PBE predicts that tetragonal BaLa3SnSb (space group P4/nmm) has a density of 6.04 g/cm³, a cohesive energy Ec of 4.13 eV atom⁻¹ and an electronic DOS g(EF) of 0.93 per eV per atom.